Compound; Symmetry; Case; Theory; Remark; Result
Pnnm PtO2(010) on Pnma CaSnO3(100); -; -; r2SCAN+rVV10; -; "work of separation per unit area 2.40 J m-2; closest atomic contact across the interface 1.99 Å; interface dipole Δ 1.91 eV"
monolayer SrFI stacked on monolayer MoS2; -; -; r2SCAN+rVV10 with HSE06 band edges; -; electron barrier from MoS2 into SrFI 2.39 eV
Fm-3m Al(100) on P4/nmm NdOCl(001); -; -; r2SCAN+rVV10; -; "closest atomic contact across the interface 3.19 Å; interface dipole Δ 0.331 eV"
monoclinic BiVO4(010) covered by tetragonal ZnGa2S4(100); -; -; r2SCAN+rVV10; -; "work of separation per unit area 0.479 J m-2; closest atomic contact across the interface 1.85 Å; interface dipole Δ 0.689 eV"
Pbam Ru5Si3(010) on Fd-3m Si(110); -; -; r2SCAN+rVV10; -; "closest atomic contact across the interface 2.32 Å; interface dipole Δ -0.568 eV"
Pd(111) on Mo-ended MoC(0001) (tungsten carbide structure); -; -; r2SCAN+rVV10; -; "interface separation energy 4.81 J m-2; work of adhesion Wad (at most 2γ_metal) 3.78 J m-2; contact angle θ 0 °; interface spacing 2.23 Å"
Y3Ge5 in contact with InGaAs2(001); -; -; r2SCAN with HSE06 band edges; "this method failed a lab check: a barrier's change between two contacts on one III–V crystal; this method failed a lab check: a barrier's change between two nitrides or other such compounds on Si or Ge"; "electron injection barrier -0.475 eV; hole injection barrier 0.994 eV"
Be16NiTa2(01-12) surface; R3m; without spin polarization; r2SCAN; -; specific surface energy 2.85 J m-2